{"formula": "Ti4FeRh", "sg": "P4/mmm", "case": "(1 1 0)-oriented surface, film thickness 8.5 Å", "xc": "r²SCAN+rVV10", "calculated band gap [eV]": 0.00}